{"compound": "tetragonal Cr1 Mo3", "space_group": "P4/mmm, #123", "method": "r²SCAN", "lattice constant a [Å]": 3.083, "lattice constant c [Å]": 6.159}